Simulation summary

compound & space group & case & functional & remark & net magnetic moment [μB per atom] \\
\hline
CePO4 & P6222 & - & PBEsol & - & 0.17 \\
Co$_{2}$TlSe$_{2}$ & I4/mmm, #139 & - & PBE & - & 0.35 \\
ZrMn$_{6}$Sn$_{6}$ & P6/mmm, #191 & - & PBEsol & - & 0.98 \\
CuNi & P4/mmm, #123 & - & r²SCAN & - & 0.31 \\
Ni$_{2}$Co$_{5}$Pt$_{3}$ & P3m1, #156 & - & r²SCAN & - & 1.16 \\
Hf1 O6 Ru1 Sr2 & I4/m & +1.6% uniaxial strain along [100] & RPBE & - & 0.20 \\
CsRbVF$_{6}$ & Cmcm, #63 & - & r²SCAN & - & 0.11 \\
Sr$_{2}$TiMnO$_{6}$ & P4/mmm, #123 & - & PW91 & not the ground state & 0.30 \\
CsK$_{2}$Mn$_{3}$F$_{9}$ & P6$_{3}$/mmc, #194 & - & PBE+U & - & 0.00 \\
CrP$_{2}$O$_{7}$ & P2$_{1}$, #4 & - & PBE+U & - & 0.20 \\
MnFe$_{2}$ & Cmmm, #65 & (001) biaxial strain, ε = +1% & PBE & - & 1.77 \\
MnFe7 & P2/m & +3% biaxial strain in the (001) plane & PBE & - & 2.07 \\
InCrO$_{3}$ & Pna2$_{1}$, #33 & collinear AFM, moments changing sign from one (001) plane to the next & PBE & - & 0.00 \\
Fe$_{5}$Co$_{2}$Pd$_{2}$Ni & Amm2, #38 & - & PBEsol & - & 1.85 \\
Pb$_{2}$V$_{2}$Te$_{5}$ & P$\bar{3}$m1, #164 & - & PBE & - & 0.46 \\
CuMnSb & I$\bar{4}$m2, #119 & uniaxially strained by -1% along [001] & PBE & - & 0.00 \\